First-principles data

PET-OMAD-S (machine-learned potential) predicts that the (010) face of orthorhombic MgInBr₃ [Pnma, no. 62] (slab thickness = 3.9 Å) has a surface energy γ of 0.12 J/m².